First-principles data

1. surface reaction RuH(PF3)_ads → RuH_ads + PF3_ads at the Al/Ru-terminated (110) surface of RuAl: rev-vdW-DF2 (remark: the saddle has no imaginary mode on a rigid slab) breaking Ru-F bond distance at the TS 3.02 Å, q_Bader(ads) at the TS -0.72 e, ΔZPE‡ (forward) -0.01 eV